crystal, space group, case, method, remark, lowest zone-center optical phonon frequency (negative if imaginary) [cm-1]
half-Heusler ThPtSn, -, -, DFT-PBEsol, -, 113.1
rhombohedral GeTe, -, biaxially strained by +1.6% in the (112̄0) plane, CHGNet 0.3.0 (machine-learned potential), doubtful, 45.99
willemite-II Si3N4, I-43d, -, DFT-PBEsol, -, 273.1
A15 Cr₃Si, -, -, DFT-PBEsol, -, 218.1
Ag₂S, Fm3̄m, -, PBEsol+D3(BJ), doubtful, 109.0
ordered Ga₀.₂₅Al₀.₇₅As, Amm2, biaxially strained by -1.2% in the (100) plane, DFT-PBEsol, -, 60.73
Sr2TiPbO6, P4/mmm, -, MACE-MPA-0 (machine-learned potential), -, -280.0
alpha-MoB₂, -, applied [0001]–[112̄0] shear of +1.5%, DFT-PBEsol, "doubtful: differences from other cells or methods may come from unequal k-meshes, smearings or other settings", 293.8
B₂PN, P4̄m2, -, PET-OMAD-S (machine-learned potential), -, 396.2
TaNbP2, Pc, "+2% biaxial strain in the (001) plane, other dimensions held", DFT-PBEsol, -, 129.4
Hg₆S₃Se₂Te, Cm, -, Stillinger-Weber (force field), -, 41.54
Ga₄PAs₂Sb, Pmm2, -, PET-OMat-S (machine-learned potential), -, 57.66